Computed values

According to PBE0, rock-salt lanthanum monosulfide has an isotropic shear modulus of 42.1 GPa, an isotropic Young's modulus of 109 GPa, a Poisson coefficient ν in the isotropic approximation of 0.293, a C11 of 204 GPa, a C12 of 29.6 GPa and a C13 of 29.6 GPa.
Measurements on NdB6 (Pm-3m) find a C11 of 469 GPa (single crystal, 200 K, ultrasonic) and a C12 of 73 GPa (single crystal, 200 K, ultrasonic). According to vdW-DF-cx, NdB6 in Pm-3m has an isotropic shear modulus of 107 GPa, an isotropic Young's modulus of 267 GPa, a Poisson coefficient ν in the isotropic approximation of 0.248, a C11 of 467 GPa, a C12 of 31.6 GPa and a C13 of 31.6 GPa.